DFT results

Within r²SCAN ΔSCF on r²SCAN+rVV10 geometries, an Al atom (in C2H6AlO3; bonded to 2 C and O, and to 2 O of the surface) of the adsorbed product of the step O-AlMe2* + O3 → O-AlMe(CH2-OOOH)* (earlier: AlMe3 monomer binds at O-H and loses Me as CH4) on hydroxylated alpha-phase Al2O3 (0001) with 15.3 × 10¹⁴ bridging OH groups per cm² (coverage 0.73 per nm²) (remark: its lab check passed, but had no case like this; its calibration, in a metal, may not carry over; the product may have lower forms) is found to have an Al 2p3/2 binding energy (referenced to the vacuum level of the adsorbate-free surface, calibrated to one measured line) of 77.28 eV.